Computed values

Pb4CdHgS4Se2 (P1)
functional: WC
remark: doubtful: it includes the strain energy of another functional's geometry
mixing enthalpy with respect to Cm Pb₂CdS₂Se and Cm Pb₂HgS₂Se: 0.297 meV/atom